DFT results

r2SCAN+rVV10//rev-vdW-DF2 run on CCC* dissociation into C2* and C* on Ru(10-15) (remark: the same calculation in rev-vdW-DF2 missed its lab check) finished: E_a from the adsorbed reactant = 0.90 eV
RPBE//rev-vdW-DF2 run on the reaction NH3* → NH2* + H* on Mo(111) finished: E_a from the adsorbed reactant = 0.96 eV, E_TS relative to the gas-phase reactant = 0.28 eV
optB88-vdW//rev-vdW-DF2 run on the reaction CH2CHCH2* → CH2CHCH* + H* on Rh(211) (remark: the same calculation in rev-vdW-DF2 missed its lab check) finished: E_a from the adsorbed reactant = 0.76 eV
optB88-vdW//rev-vdW-DF2 run on reaction Ir(MeCp)(chd)* → Ir(chd)* + (MeCp)* on Ir(111) precovered with 5.0 O per nm², 1.61 nm² cell, chd: 1,3-cyclohexadiene (remark: the same calculation in rev-vdW-DF2 missed its lab check on clean surfaces' barriers; the barrier may be too high, as the path starts above the reactants' lowest state; DFT didn't follow the whole path) finished: E_a from the adsorbed reactant = 0.73 eV